Formula & System & Theory & Remark & Result \\
\hline
(110) facet of CoSi$_2$, Co/Si-terminated, with adsorbed OH & in-plane cell area 1.21 nm² & RPBE//rev-vdW-DF2 & not checked against measurements; the surface itself rearranges; may be far too high, as forms that rebuild the surface were set aside & ΔE$_f$ per adsorbate at 14.0 nm^-2 vs. H$_2$O(g) and H$_2$(g), mean -0.31 eV \\
hafnium adlayer on HfN(100) with mixed Hf/N termination & in-plane cell area 1.03 nm² & RPBE//rev-vdW-DF2 & not checked against measurements; lies above a mixture of thinner and denser layers in rev-vdW-DF2; the program warned about an electronic state & E$_f$ per adsorbate at 1.9 nm⁻² (average, referenced to bulk Hf) 1.64 eV; E$_f$ per adsorbate at 3.9 nm⁻² (average, referenced to bulk Hf) 1.07 eV; E$_f$ per adsorbate at 5.8 nm⁻² (average, referenced to bulk Hf) 0.77 eV; E$_f$ per adsorbate at 6.8 nm⁻² (average, referenced to bulk Hf) 0.67 eV; E$_f$ per adsorbate at 7.8 nm⁻² (average, referenced to bulk Hf) 0.48 eV; E$_f$ per adsorbate at 8.8 nm⁻² (average, referenced to bulk Hf) 0.33 eV \\
atomic phosphorus overlayer on the rhodium (111) surface & in-plane cell area 1.01 nm² & RPBE//rev-vdW-DF2 & - & ΔE$_f$ per adsorbate at 1.0 nm^-2 vs. PH$_3$(g) and H$_2$(g), mean -1.78 eV; ΔE$_f$ per adsorbate at 4.0 nm^-2 vs. PH$_3$(g) and H$_2$(g), mean -1.74 eV; ΔE$_f$ per adsorbate at 6.0 nm^-2 vs. PH$_3$(g) and H$_2$(g), mean -1.66 eV; ΔE$_f$ per adsorbate at 7.9 nm^-2 vs. PH$_3$(g) and H$_2$(g), mean -1.50 eV; ΔE$_f$ per adsorbate at 9.9 nm^-2 vs. PH$_3$(g) and H$_2$(g), mean -1.22 eV; ΔE$_f$ per adsorbate at 11.9 nm^-2 vs. PH$_3$(g) and H$_2$(g), mean -0.93 eV \\
(111) facet of NiSi, Ni/Si-terminated, with adsorbed N(CH$_3$)$_2$ & in-plane cell area 1.16 nm² & optB88-vdW//rev-vdW-DF2 & not checked against measurements & mean formation energy per adsorbate at 0.9 per nm², referenced to CH$_4$(g), NH$_3$(g) and H$_2$(g) 0.56 eV; mean formation energy per adsorbate at 1.7 per nm², referenced to CH$_4$(g), NH$_3$(g) and H$_2$(g) 0.56 eV; mean formation energy per adsorbate at 2.6 per nm², referenced to CH$_4$(g), NH$_3$(g) and H$_2$(g) 0.56 eV; mean formation energy per adsorbate at 3.5 per nm², referenced to CH$_4$(g), NH$_3$(g) and H$_2$(g) 0.68 eV; mean formation energy per adsorbate at 4.3 per nm², referenced to CH$_4$(g), NH$_3$(g) and H$_2$(g) 0.82 eV; mean formation energy per adsorbate at 5.2 per nm², referenced to CH$_4$(g), NH$_3$(g) and H$_2$(g) 1.03 eV \\